First-principles data

Compound, Space group, System, Method, Remark, Result
LaThN2I, P21/m, -, r²SCAN, doubtful, harmonic mean of the directional hole effective masses 1.625 m0
NaBeAs, P-6m2, -, GGA-PBEsol, -, harmonic mean of the directional hole effective masses 0.516 m0; GH 29.23 GPa; Young's modulus (Voigt–Reuss–Hill average) 72.48 GPa; c11 157.7 GPa; c12 37.20 GPa
ordered Sb2Te1.25S1.75, Pm, -, r2SCAN+D3(BJ), -, harmonic mean of the directional hole effective masses 0.590 m0; highest Γ-point phonon frequency of the simulation cell 319.5 1/cm; ΔH_mix relative to Sb2S3 (Pnma) and Sb2Te3 (Pnma) 39.40 meV/atom
rock-salt KCl, Fm-3m, on the lattice of TlCl, GLLB-SC, -, harmonic mean of the directional hole effective masses 2.246 m0
Rb2LaBiSe4, P2/m, -, GGA-PBEsol, -, harmonic mean of the directional hole effective masses 0.602 m0; GH 19.37 GPa; Young's modulus (Voigt–Reuss–Hill average) 49.05 GPa; Poisson's ratio (Hill) 0.266; polycrystalline P-wave velocity 3.359 km/s; polycrystalline transverse sound velocity 1.897 km/s
LaSbAs2O8, I-4, -, r²SCAN, -, harmonic mean of the directional hole effective masses 1.022 m0; highest Γ-point phonon frequency of the simulation cell 811.9 1/cm
Pb3ZnSTe3, Amm2, -, GGA-PBEsol, doubtful, harmonic mean of the directional hole effective masses 0.282 m0
Sb4O4SeS, Pm, -, SCAN+rVV10, -, harmonic mean of the directional hole effective masses 0.784 m0
MgZnTh2N4, Pmm2, -, revTPSS, -, harmonic mean of the directional hole effective masses 1.299 m0
Ni2SnO4, Fd-3m, -, r2SCAN+rVV10, not the ground state, harmonic mean of the directional hole effective masses 2.014 m0; maximum spin magnetic moment on a single atom 1.671 μB
Ti4Pt4Pb3Si, Amm2, -, r²SCAN, -, harmonic mean of the directional hole effective masses 0.659 m0
ordered Mg0.5Zn0.5O, R3m, -, WC, doubtful, harmonic mean of the directional hole effective masses 0.712 m0
Hf4Pt3NiGe4, R3m, -, GGA-PBEsol, -, harmonic mean of the directional hole effective masses 0.431 m0; GH 68.69 GPa; Young's modulus (Voigt–Reuss–Hill average) 180.4 GPa; c11 258.4 GPa; c12 117.4 GPa
CsRb2KS2, P-4m2, -, r²SCAN, -, harmonic mean of the directional hole effective masses 2.486 m0; highest Γ-point phonon frequency of the simulation cell 180.8 1/cm; ΔH_mix relative to Rb3KS2 (P-4m2) and Cs3KS2 (P-4m2) 2.424 meV/atom
CaIn2Te4, Cccm, -, LDA, -, harmonic mean of the directional hole effective masses 0.376 m0
Ga3BP4, R3m, -, r²SCAN, -, harmonic mean of the directional hole effective masses 0.237 m0
Li3Lu2ScPt3Si3, Imm2, -, GGA-PBEsol, doubtful, harmonic mean of the directional hole effective masses 0.308 m0
RaTiO3, Pm-3m, -, GGA-PBEsol, doubtful: two programs disagree under PBEsol, harmonic mean of the directional hole effective masses 0.546 m0
Tl2ZrCl4IBr, Cm, -, r²SCAN, doubtful, harmonic mean of the directional hole effective masses 1.311 m0
NaLi3Sr2O4, Cm, -, r²SCAN, doubtful, harmonic mean of the directional hole effective masses 1.748 m0
ordered Ge0.9Si0.1, R3m, -, LDA, -, harmonic mean of the directional hole effective masses 0.068 m0; GH 56.74 GPa; Young's modulus (Voigt–Reuss–Hill average) 136.1 GPa; c11 158.2 GPa; c12 38.22 GPa
Cs3RbPb4I12, Pm, -, GGA-PBEsol, -, harmonic mean of the directional hole effective masses 0.787 m0; GH 6.38 GPa; Young's modulus (Voigt–Reuss–Hill average) 16.52 GPa; highest Γ-point phonon frequency of the simulation cell 116.5 1/cm; ΔH_mix relative to CsPbI3 (Pnma) and RbPbI3 (Pnma) -0.128 meV/atom; Poisson's ratio (Hill) 0.293
Ba4MgTe5, R-3m, -, GAM, -, harmonic mean of the directional hole effective masses 0.485 m0
MgInAlO4, Imma, -, GGA-PBEsol, -, harmonic mean of the directional hole effective masses 1.417 m0; GH 75.67 GPa; Young's modulus (Voigt–Reuss–Hill average) 195.9 GPa; Poisson's ratio (Hill) 0.294; polycrystalline P-wave velocity 7.290 km/s